An atomically thin sheet of ReS₃SeW was studied in N12 (remark: doubtful), where its work function Φ equals 4.19 eV. A Si dopant on a N site (next to 3 In and 1 Sc) in AlIn₃N₆Sc₂ (P31m, trigonal) (1 out of 18) was studied in PET-OMat-S+D3(BJ) (machine-learned potential), where its substitution energy equals 4.26 eV. A Lu dopant on a Hf site (site 2 of 3) in ordered Hf₀.₇₅Zr₀.₂₅S₁.₂₅Se₀.₇₅ (P3m1, trigonal) (1 out of 9) was studied in MS1, where its calculated gap between the highest occupied and lowest unoccupied levels equals 0.000 eV. Within rMS-RPBEl, a Nb dopant on a W site in LuO₄W (P2/c, monoclinic) (1 out of 4) is found to have a density of states N(E) averaged over approximately E_F ± 0.4 eV of 0.401 states/eV per atom. Within HSE06 hybrid DFT, Rh₅Zn (P4/mmm, tetragonal) is found to have a density of states N(E) averaged over approximately E_F ± 0.2 eV of 0.823 states/eV per atom. Within HSE06 hybrid DFT, Cu3SbSe4 (Pmn21) is found to have a density of states N(E) averaged over approximately E_F ± 0.4 eV of 0.086 states/eV per atom. GaAl2PAs2 (Immm) was studied in GGA-PBEsol, where its E_form equals -0.20 eV atom⁻¹. Within vdW-DF-cx, a film, in (100) orientation, of Ag₂Au₈Sc (thickness t ≈ 14 Å (ordered-cell indices)) is found to have a work function Φ of 4.32 eV.